First-principles data

InGaAl2Sb4 (indium gallium aluminum antimonide) [#8] | PET-MAD-S 1.6 (machine-learned potential) | mean atomic volume 30.7 Å3/atom
NiZnS4 (nickel zinc sulfide) [#14], (010) surface plane, thickness t = 8.6 Å | r²SCAN | surface formation energy 0.33 J/m^2
BaCu2As2 (barium copper arsenide) [#139], (101) surface plane, thickness t = 7.9 Å | GGA-PBEsol | electron work function 4.41 eV
Co2NiSi6 (cobalt nickel silicide) [#139], (101) surface plane, thickness t = 14.8 Å | GGA-PBE | calculated bandgap 0.00 eV